Computed values

At the DFT-r2SCAN level, Br_C in boron carbide (B4C) [Cm, monoclinic] (substitutional site 2a, coordination number 4 with B ligands, mean bond length at the site 1.56 Å) (remark: this charge state isn't settled) shows a r_min(Br–B), charge state q = -2 of 1.95 angstrom, a Br off-site displacement, q = -2 of 0.41 angstrom, a r_min(Br–B), charge state q = -3 of 1.95 angstrom and a Br off-site displacement, q = -3 of 0.41 angstrom.